Relaxed structures from a DFT study of these cases:
- MoCl5 adsorbed on a full inhibitor layer of trimethoxy(propyl)silane (bound by Si(nPr)(OMe)3 → SiC6H15O3* + ½ H2; 1.4 per nm²) on bare Co(0001)
- the reaction MoCl5 → MoCl4* + Cl* at a full inhibitor layer of trimethoxy(propyl)silane (bound by Si(nPr)(OMe)3 → SiC6H15O3* + ½ H2; 1.4 per nm²) on bare Co(0001)
- the reaction [C3H9O3Si]* + MoCl5 → Cl* + [C3H9O3Si]MoCl4* at a full inhibitor layer of trimethoxy(propyl)silane (bound by Si(nPr)(OMe)3 → SiC6H15O3* + ½ H2; 1.4 per nm²) on bare Co(0001)
- MoCl5 adsorbed on a full inhibitor layer of trimethoxy(propyl)silane (bound by Si(nPr)(OMe)3 → SiC6H15O3* + ½ H2; 1.4 per nm²), less one molecule per cell, on bare Co(0001)
- the reaction MoCl5 → MoCl4* + Cl* at a full inhibitor layer of trimethoxy(propyl)silane (bound by Si(nPr)(OMe)3 → SiC6H15O3* + ½ H2; 1.4 per nm²), less one molecule per cell, on bare Co(0001)
- the reaction [C3H9O3Si]* + MoCl5 → Cl* + [C3H9O3Si]MoCl4* at a full inhibitor layer of trimethoxy(propyl)silane (bound by Si(nPr)(OMe)3 → SiC6H15O3* + ½ H2; 1.4 per nm²), less one molecule per cell, on bare Co(0001)

They can include metastable forms and reference structures, such as a clean host or a free molecule. Learned potentials proposed many of the starting structures, and made any amorphous part.

A slab (C6Co112H15O3Si, net moment 199.6 μB), relaxed in r2SCAN+rVV10 with the first 56 atoms held:
137
Lattice="13.0347 0 0 -6.5174 11.2884 0 0 0 25" pbc="T T F"
Co 3.724 0.537 6
Co 10.242 0.537 6
Co -0.466 1.344 6
Co 6.052 1.344 6
Co 1.862 2.15 6
Co 8.38 2.15 6
Co 4.19 2.957 6
Co 10.707 2.957 6
Co 0 3.763 6
Co 6.517 3.763 6
Co 2.328 4.569 6
Co 8.845 4.569 6
Co -1.862 5.375 6
Co 4.655 5.375 6
Co 0.465 6.182 6
Co 6.983 6.182 6
Co -3.724 6.988 6
Co 2.793 6.988 6
Co -1.397 7.794 6
Co 5.121 7.794 6
Co 0.931 8.601 6
Co 7.448 8.601 6
Co -3.259 9.407 6
Co 3.259 9.407 6
Co -0.931 10.213 6
Co 5.586 10.213 6
Co -5.121 11.02 6
Co 1.397 11.02 6
Co 5.121 0.269 8.001
Co 11.638 0.269 8.001
Co 0.931 1.075 8.001
Co 7.448 1.075 8.001
Co 3.259 1.881 8.001
Co 9.776 1.881 8.001
Co -0.931 2.688 8.001
Co 5.586 2.688 8.001
Co 1.397 3.494 8.001
Co 7.914 3.494 8.001
Co 3.724 4.3 8.001
Co 10.242 4.3 8.001
Co -0.465 5.107 8.001
Co 6.052 5.107 8.001
Co 1.862 5.913 8.001
Co 8.38 5.913 8.001
Co -2.328 6.719 8.001
Co 4.19 6.719 8.001
Co 0 7.526 8.001
Co 6.517 7.526 8.001
Co -4.19 8.332 8.001
Co 2.328 8.332 8.001
Co -1.862 9.138 8.001
Co 4.655 9.138 8.001
Co 0.466 9.945 8.001
Co 6.983 9.945 8.001
Co -3.724 10.751 8.001
Co 2.793 10.751 8.001
Co 3.729 0.542 10.049
Co 10.251 0.548 10.048
Co -0.46 1.347 10.047
Co 5.595 10.218 10.048
Co 1.398 11.031 10.049
Co 6.055 1.35 10.059
Co 1.864 2.171 10.072
Co 8.385 2.16 10.058
Co 4.195 2.969 10.051
Co 10.711 2.967 10.053
Co 0.013 3.77 10.073
Co 6.523 3.768 10.053
Co 2.321 4.581 10.104
Co 8.852 4.577 10.063
Co -1.855 5.385 10.051
Co 4.651 5.395 10.08
Co 0.49 6.187 10.076
Co 6.994 6.186 10.054
Co -3.716 6.995 10.063
Co -1.387 7.797 10.059
Co 5.116 7.786 10.072
Co 0.942 8.604 10.069
Co 7.457 8.609 10.054
Co -3.253 9.41 10.063
Co 3.256 9.404 10.06
Co -0.932 10.218 10.053
Co -5.111 11.023 10.054
Co 2.794 6.988 10.151
Co 5.125 0.273 11.983
Co 11.643 0.277 11.976
Co 0.927 1.046 11.959
Co 7.451 1.087 11.984
Co 3.276 1.846 11.96
Co 9.773 1.896 11.983
Co -0.95 2.68 11.958
Co 5.597 2.686 11.974
Co 7.922 3.497 11.989
Co 3.741 4.267 11.999
Co 10.239 4.302 11.986
Co -0.495 5.114 11.965
Co 6.081 5.095 11.964
Co 8.391 5.916 11.989
Co -2.327 6.728 11.987
Co -0.007 7.521 11.98
Co 6.554 7.531 11.965
Co -4.177 8.334 11.991
Co 2.309 8.417 12.042
Co -1.864 9.143 11.987
Co 4.678 9.168 11.951
Co 6.991 9.938 11.985
Co 0.443 9.974 11.961
Co -3.722 10.746 11.987
Co 2.802 10.8 11.95
Co 1.379 3.448 12.111
Co 4.247 6.742 12.09
Co 1.808 5.928 12.224
C 2.338 4.564 13.48
H 0.787 3.029 13.786
H 3.405 4.476 13.848
O 2.061 8.508 14.131
Si 2.385 6.843 14.165
O 4.062 6.83 14.235
C 1.473 3.733 14.398
H 2.327 10.434 14.774
H 2.982 2.254 14.851
H 0.731 4.359 14.896
H 3.777 9.404 14.908
H 5.181 5.266 15.018
C 2.69 9.435 15.025
C 4.958 6.318 15.22
H 5.885 6.891 15.158
C 2.241 2.862 15.378
O 1.912 6.427 15.687
H 0.214 7.647 15.719
H 1.573 2.189 15.917
H 2.76 3.494 16.103
H 2.418 9.188 16.054
H -0.051 5.949 16.158
H 4.513 6.42 16.211
C 0.65 6.786 16.234
H 0.788 7.032 17.288

A slab (C6Cl5Co112H15MoO3Si, net moment 199.4 μB), relaxed in r2SCAN+rVV10 with the first 56 atoms held:
143
Lattice="13.0347 0 0 -6.5174 11.2884 0 0 0 25" pbc="T T F"
Co 3.724 0.537 6
Co 10.242 0.537 6
Co -0.466 1.344 6
Co 6.052 1.344 6
Co 1.862 2.15 6
Co 8.38 2.15 6
Co 4.19 2.957 6
Co 10.707 2.957 6
Co 0 3.763 6
Co 6.517 3.763 6
Co 2.328 4.569 6
Co 8.845 4.569 6
Co -1.862 5.375 6
Co 4.655 5.375 6
Co 0.465 6.182 6
Co 6.983 6.182 6
Co -3.724 6.988 6
Co 2.793 6.988 6
Co -1.397 7.794 6
Co 5.121 7.794 6
Co 0.931 8.601 6
Co 7.448 8.601 6
Co -3.259 9.407 6
Co 3.259 9.407 6
Co -0.931 10.213 6
Co 5.586 10.213 6
Co -5.121 11.02 6
Co 1.397 11.02 6
Co 5.121 0.269 8.001
Co 11.638 0.269 8.001
Co 0.931 1.075 8.001
Co 7.448 1.075 8.001
Co 3.259 1.881 8.001
Co 9.776 1.881 8.001
Co -0.931 2.688 8.001
Co 5.586 2.688 8.001
Co 1.397 3.494 8.001
Co 7.914 3.494 8.001
Co 3.724 4.3 8.001
Co 10.242 4.3 8.001
Co -0.465 5.107 8.001
Co 6.052 5.107 8.001
Co 1.862 5.913 8.001
Co 8.38 5.913 8.001
Co -2.328 6.719 8.001
Co 4.19 6.719 8.001
Co 0 7.526 8.001
Co 6.517 7.526 8.001
Co -4.19 8.332 8.001
Co 2.328 8.332 8.001
Co -1.862 9.138 8.001
Co 4.655 9.138 8.001
Co 0.466 9.945 8.001
Co 6.983 9.945 8.001
Co -3.724 10.751 8.001
Co 2.793 10.751 8.001
Co 3.72 0.536 10.037
Co 1.868 2.184 10.046
Co 4.213 2.968 10.039
Co 6.986 6.185 10.005
Co -1.381 7.79 10.045
Co 5.117 7.789 10.049
Co 3.255 9.405 10.038
Co -0.929 10.218 10.025
Co 5.608 10.226 10.035
Co 1.396 11.046 10.035
Co 10.253 0.553 10.071
Co -0.469 1.346 10.062
Co 6.059 1.358 10.076
Co 8.396 2.161 10.093
Co 10.712 2.97 10.052
Co 0.006 3.759 10.073
Co 6.528 3.762 10.078
Co 2.324 4.584 10.089
Co 8.844 4.566 10.08
Co -1.862 5.394 10.056
Co 4.651 5.394 10.064
Co 0.504 6.177 10.06
Co -3.698 7.001 10.077
Co 2.798 6.992 10.141
Co 0.951 8.605 10.052
Co 7.465 8.605 10.077
Co -3.262 9.408 10.091
Co -5.108 11.02 10.066
Co 5.103 0.247 11.95
Co 0.949 1.084 11.907
Co 3.287 1.853 11.932
Co -0.488 5.096 11.947
Co 6.065 5.119 11.936
Co 0.036 7.513 11.938
Co 6.515 7.521 11.936
Co -1.825 9.15 11.94
Co 4.677 9.174 11.914
Co 0.456 9.967 11.933
Co 2.777 10.767 11.922
Co 11.646 0.26 12.028
Co 7.458 1.063 12.026
Co 9.819 1.907 12.041
Co -0.951 2.696 12.007
Co 5.582 2.686 12.036
Co 3.74 4.267 11.975
Co 10.231 4.327 12.039
Co 8.319 5.954 12
Co 2.315 8.401 12.042
Co 6.978 9.944 12.027
Co -3.717 10.754 12.049
Co 1.402 3.458 12.102
Co 7.916 3.486 12.083
Co 4.237 6.741 12.06
Co -2.282 6.77 12.078
Co -4.201 8.34 12.099
Co 1.827 5.926 12.213
C 2.362 4.574 13.488
H 0.784 3.058 13.769
Cl 11.206 1.494 13.94
Cl 6.885 2.277 13.905
H 3.425 4.465 13.853
Mo 9.44 5.481 13.886
Cl -4.697 9.773 13.932
O 2.098 8.458 14.142
Si 2.456 6.8 14.18
O 4.136 6.819 14.178
C 1.483 3.738 14.39
Cl -1.993 7.083 14.474
H 2.964 2.22 14.81
H 3.836 9.421 14.789
H 2.342 10.397 14.764
H 0.748 4.365 14.9
H 5.31 5.246 14.874
H 5.997 6.873 15.035
C 2.76 9.413 14.988
C 5.079 6.289 15.115
C 2.237 2.835 15.351
Cl 8.384 4.679 15.744
O 2.077 6.363 15.715
H 1.557 2.166 15.881
H 2.579 9.164 16.036
H 2.774 3.441 16.083
H 4.671 6.356 16.123
H 0.538 7.723 16.087
H 0.187 6.034 16.492
C 0.967 6.8 16.484
H 1.304 6.97 17.508

A slab (C6Co112H15O3Si, net moment 199.3 μB), relaxed in r2SCAN+rVV10 with the first 56 atoms held:
137
Lattice="13.0347 0 0 -6.5174 11.2884 0 0 0 25" pbc="T T F"
Co 3.724 0.537 6
Co 10.242 0.537 6
Co -0.466 1.344 6
Co 6.052 1.344 6
Co 1.862 2.15 6
Co 8.38 2.15 6
Co 4.19 2.957 6
Co 10.707 2.957 6
Co 0 3.763 6
Co 6.517 3.763 6
Co 2.328 4.569 6
Co 8.845 4.569 6
Co -1.862 5.375 6
Co 4.655 5.375 6
Co 0.465 6.182 6
Co 6.983 6.182 6
Co -3.724 6.988 6
Co 2.793 6.988 6
Co -1.397 7.794 6
Co 5.121 7.794 6
Co 0.931 8.601 6
Co 7.448 8.601 6
Co -3.259 9.407 6
Co 3.259 9.407 6
Co -0.931 10.213 6
Co 5.586 10.213 6
Co -5.121 11.02 6
Co 1.397 11.02 6
Co 5.121 0.269 8.001
Co 11.638 0.269 8.001
Co 0.931 1.075 8.001
Co 7.448 1.075 8.001
Co 3.259 1.881 8.001
Co 9.776 1.881 8.001
Co -0.931 2.688 8.001
Co 5.586 2.688 8.001
Co 1.397 3.494 8.001
Co 7.914 3.494 8.001
Co 3.724 4.3 8.001
Co 10.242 4.3 8.001
Co -0.465 5.107 8.001
Co 6.052 5.107 8.001
Co 1.862 5.913 8.001
Co 8.38 5.913 8.001
Co -2.328 6.719 8.001
Co 4.19 6.719 8.001
Co 0 7.526 8.001
Co 6.517 7.526 8.001
Co -4.19 8.332 8.001
Co 2.328 8.332 8.001
Co -1.862 9.138 8.001
Co 4.655 9.138 8.001
Co 0.466 9.945 8.001
Co 6.983 9.945 8.001
Co -3.724 10.751 8.001
Co 2.793 10.751 8.001
Co 6.057 1.355 10.05
Co 2.8 6.985 10.045
Co 3.725 0.547 10.06
Co 10.247 0.543 10.064
Co -0.459 1.352 10.057
Co 1.872 2.164 10.06
Co 8.389 2.16 10.054
Co 4.186 2.965 10.058
Co 10.715 2.963 10.062
Co 0.014 3.772 10.063
Co 6.523 3.773 10.058
Co 2.334 4.571 10.086
Co 8.851 4.578 10.063
Co -1.856 5.377 10.055
Co 4.655 5.379 10.064
Co 0.478 6.199 10.082
Co 6.988 6.191 10.059
Co -3.723 6.998 10.055
Co -1.381 7.793 10.077
Co 5.128 7.801 10.065
Co 0.924 8.608 10.111
Co 7.452 8.61 10.065
Co -3.253 9.412 10.054
Co 3.269 9.415 10.052
Co -0.915 10.218 10.073
Co 5.596 10.221 10.064
Co -5.115 11.026 10.059
Co 1.401 11.017 10.08
Co 5.122 0.292 11.966
Co 11.647 0.274 11.988
Co 0.934 1.083 11.973
Co 7.458 1.114 11.962
Co 3.266 1.877 11.983
Co 9.783 1.89 11.986
Co -0.919 2.684 11.986
Co 5.588 2.705 11.972
Co 7.92 3.509 11.987
Co 10.239 4.295 11.989
Co -0.487 5.078 11.965
Co 6.048 5.11 11.986
Co 1.881 5.932 12.021
Co 8.374 5.917 11.988
Co -2.354 6.717 11.964
Co 4.22 6.729 11.978
Co 6.528 7.528 11.99
Co -4.192 8.335 11.989
Co 2.363 8.327 11.989
Co 4.66 9.146 11.993
Co -1.877 9.154 11.965
Co 6.988 9.948 11.992
Co 2.819 10.749 11.984
Co -3.729 10.752 11.981
Co 1.389 3.491 12.071
Co 3.748 4.3 12.063
Co -0.037 7.508 12.08
Co 0.474 10.002 12.084
C 2.364 4.49 13.451
H 2.052 5.577 13.71
Si 1.468 8.453 14.032
O 0.014 7.616 14.228
O 0.909 10.041 14.203
H 3.82 2.232 14.417
H 2.1 1.856 14.632
H -0.054 5.592 14.695
C 2.582 3.957 14.86
H 4.214 7.397 14.876
C 2.919 2.483 14.994
H 6.356 0.251 15.095
C -0.335 6.561 15.12
H -0.97 9.95 15.1
C -0.013 10.466 15.216
H 3.378 4.561 15.319
H -1.418 6.582 15.252
H 4.067 9.112 15.31
H 1.679 4.172 15.447
O 2.292 8.011 15.38
C 3.702 8.106 15.537
H 3.113 2.223 16.037
H 0.168 6.701 16.078
H 0.407 10.257 16.202
H 3.937 7.864 16.574

A slab (C6Cl5Co112H15MoO3Si, net moment 198.2 μB), relaxed in r2SCAN+rVV10 with the first 56 atoms held:
143
Lattice="13.0347 0 0 -6.5174 11.2884 0 0 0 25" pbc="T T F"
Co 3.724 0.537 6
Co 10.242 0.537 6
Co -0.466 1.344 6
Co 6.052 1.344 6
Co 1.862 2.15 6
Co 8.38 2.15 6
Co 4.19 2.957 6
Co 10.707 2.957 6
Co 0 3.763 6
Co 6.517 3.763 6
Co 2.328 4.569 6
Co 8.845 4.569 6
Co -1.862 5.375 6
Co 4.655 5.375 6
Co 0.465 6.182 6
Co 6.983 6.182 6
Co -3.724 6.988 6
Co 2.793 6.988 6
Co -1.397 7.794 6
Co 5.121 7.794 6
Co 0.931 8.601 6
Co 7.448 8.601 6
Co -3.259 9.407 6
Co 3.259 9.407 6
Co -0.931 10.213 6
Co 5.586 10.213 6
Co -5.121 11.02 6
Co 1.397 11.02 6
Co 5.121 0.269 8.001
Co 11.638 0.269 8.001
Co 0.931 1.075 8.001
Co 7.448 1.075 8.001
Co 3.259 1.881 8.001
Co 9.776 1.881 8.001
Co -0.931 2.688 8.001
Co 5.586 2.688 8.001
Co 1.397 3.494 8.001
Co 7.914 3.494 8.001
Co 3.724 4.3 8.001
Co 10.242 4.3 8.001
Co -0.465 5.107 8.001
Co 6.052 5.107 8.001
Co 1.862 5.913 8.001
Co 8.38 5.913 8.001
Co -2.328 6.719 8.001
Co 4.19 6.719 8.001
Co 0 7.526 8.001
Co 6.517 7.526 8.001
Co -4.19 8.332 8.001
Co 2.328 8.332 8.001
Co -1.862 9.138 8.001
Co 4.655 9.138 8.001
Co 0.466 9.945 8.001
Co 6.983 9.945 8.001
Co -3.724 10.751 8.001
Co 2.793 10.751 8.001
Co 6.039 1.352 10.045
Co 1.879 2.166 10.035
Co 8.406 2.189 10.026
Co 0.01 3.769 10.044
Co -1.859 5.379 10.036
Co 6.971 6.183 10.05
Co -3.726 7.003 10.047
Co 2.789 6.994 10.05
Co 1.414 11.002 10.05
Co 3.727 0.534 10.078
Co 10.245 0.55 10.116
Co -0.463 1.344 10.05
Co 4.203 2.964 10.071
Co 10.71 2.956 10.061
Co 6.515 3.766 10.102
Co 2.334 4.574 10.069
Co 8.841 4.578 10.056
Co 4.657 5.384 10.062
Co 0.468 6.194 10.078
Co -1.38 7.808 10.084
Co 5.115 7.825 10.063
Co 0.937 8.582 10.059
Co 7.46 8.613 10.06
Co -3.245 9.406 10.095
Co 3.269 9.429 10.073
Co -0.927 10.217 10.079
Co 5.59 10.224 10.089
Co -5.103 11.016 10.059
Co 0.957 1.107 11.93
Co 7.465 1.128 11.873
Co 8.39 5.929 11.95
Co -2.331 6.69 11.943
Co 6.52 7.514 11.942
Co 5.177 0.285 12.045
Co 11.681 0.312 12.04
Co 3.272 1.876 11.964
Co -0.926 2.695 11.96
Co 1.374 3.489 12.035
Co 7.935 3.526 12.032
Co 3.715 4.298 12.039
Co 10.241 4.298 11.961
Co -0.483 5.077 11.954
Co 6.021 5.153 12.04
Co 1.874 5.924 12.008
Co 4.19 6.736 11.951
Co -4.212 8.295 12.033
Co 2.321 8.351 12.019
Co 0.465 9.904 12.02
Co 7.008 9.945 12.003
Co -3.725 10.786 12.03
Co 9.753 1.901 12.069
Co 5.565 2.675 12.09
Co -0.031 7.499 12.076
Co -1.837 9.143 12.061
Co 4.619 9.117 12.072
Co 2.776 10.777 12.065
C 2.302 4.458 13.426
H 1.985 5.53 13.699
Cl 6.524 3.85 13.92
Cl -3.348 9.379 13.883
Cl 5.689 10.217 13.895
Mo 0.596 11.264 13.91
Si 1.622 8.193 14.13
Cl 9.344 0.912 14.205
O 0.053 7.589 14.232
H 3.342 1.929 14.271
H 4.291 6.7 14.513
H 1.61 1.953 14.676
C 2.577 3.891 14.81
H -0.172 5.614 14.844
C 2.584 2.378 14.932
O 1.511 9.657 15.042
H 3.548 4.284 15.144
C -0.48 6.623 15.138
H -1.568 6.693 15.091
O 2.403 7.224 15.222
Cl 5.434 0.279 15.448
C 3.811 7.167 15.386
H 1.841 4.311 15.508
H 4.247 8.162 15.517
H 2.846 2.07 15.946
H -0.134 6.827 16.152
H 4.022 6.558 16.266
C 1.563 9.737 16.484
H 1.975 10.711 16.748
H 2.206 8.943 16.857
H 0.557 9.64 16.891
